DFT results

Task: estimate the rev-vdW-DF2 result for CHCHCHC adsorbed on Rh(111) with an I precoverage of 3.0 nm⁻² (periodic surface cell of 1.01 square nanometres).
Answer: shortest adsorbate-to-substrate C–Rh bond distance 1.94 Å, r_max(C–C), adsorbate-internal bonds 1.45 Å and maximum C–H bond distance in the adsorbate 1.12 Å